## SiHCH3 on the (0001) surface of ruthenium
RPBE//rev-vdW-DF2 results
remark: the same calculation in rev-vdW-DF2 missed its lab check; a bond is so stretched that an adsorbate may be little more than its pieces
ΔE_form with CH4, SiH4 and H2 gases as the energy reference: -1.36 eV